Computed values

At the MACE-MPA-0 (machine-learned potential) level, monoclinic CdMg5O6 [Cm, monoclinic] shows a formation energy from the elements of -2.48 eV/atom.
According to r²SCAN, tetragonal TiSiO4 [I-4, tetragonal] (remark: doubtful: it includes the strain energy of another functional's geometry) has a formation energy from the elements of -3.11 eV/atom.
According to PBEsol+SOC, monoclinic Ge2Sb2Te5 [Cm, monoclinic] (remark: doubtful: it includes the strain energy of another functional's geometry) has a formation energy from the elements of -0.05 eV/atom. As measured, Ge2Sb2Te5 (layered tetradymite-like, P-3m1) has a formation enthalpy of -96.16 kJ/mol (298 K, silver-saturated, extrapolated from 455-505 K, EMF of galvanic cells).
According to TPSS, GaAlNAs [Cm] (Cm order with 58% unlike pairs) (remark: doubtful: it includes the strain energy of another functional's geometry) has a formation energy from the elements of -0.48 eV/atom.
According to PBE+U, rhombohedral Co6VO8 [R-3m, rhombohedral] has a formation energy from the elements of -1.49 eV/atom.
At the PET-OMAD-S (machine-learned potential) level, B3V3N8 [P-6] shows a formation energy from the elements of -0.72 eV/atom.
According to PBE+D3(BJ), trigonal Hf3S4Se2 [P-3m1, trigonal] (ordered P-3m1 structure with 17% unlike-atom pairs) has a formation energy from the elements of -1.57 eV/atom.
According to MACE-MPA-0 (machine-learned potential), BiVS4 [P-6m2] (remark: doubtful: it includes the strain energy of another functional's geometry) has a formation energy from the elements of -0.19 eV/atom.
According to WC, BAs [Fm-3m] has a formation energy from the elements of 0.84 eV/atom.
At the r²SCAN level, hexagonal Ta6AlSiC4 [P-6m2, hexagonal] (remark: doubtful: it includes the strain energy of another functional's geometry) shows a formation energy from the elements of -0.63 eV/atom.
At the r²SCAN level, AuCu3Sn4 [P2/m] (remark: doubtful: it includes the strain energy of another functional's geometry) shows a formation energy from the elements of -0.03 eV/atom.
According to MS2, tetragonal Na2HgI4 [I-4, tetragonal] (remark: doubtful: it includes the strain energy of another functional's geometry) has a formation energy from the elements of -0.98 eV/atom.
According to SevenNet-l3i5 (machine-learned potential), rhombohedral TiCrC2 [R-3m, rhombohedral] has a formation energy from the elements of -0.41 eV/atom.
At the PET-MAD-S 1.6 (machine-learned potential) level, Zr2TiN3 [C2/m] shows a formation energy from the elements of -1.94 eV/atom.
According to LDA, rhombohedral Y2ScGaN4 [R3m, rhombohedral] has a formation energy from the elements of -1.63 eV/atom.
At the r²SCAN level, orthorhombic Mn2FeNi3 [Pmmm, orthorhombic] (remark: doubtful: it includes the strain energy of another functional's geometry) shows a formation energy from the elements of 0.01 eV/atom.